Computed values

crystal	case	theory	Wiberg bond index of the Si–Ge bond to the leaving group	q_IAO(central Si) [e]	IAO charge on the leaving Ge [e]	Si-F Wiberg bond order (new bond)
SiH₂(GeH₃)-GeH₃ + HF + H₃O⁺ in water, first intermediate of Si-Ge bond cleavage (cluster model of SiGe)	3 further explicit waters, etchant at 1 mol/L, its parts already together, associative path; at this point: adduct	ωB97M-V/SMD//B3LYP-D4	0.96	0.57	0.18	0.27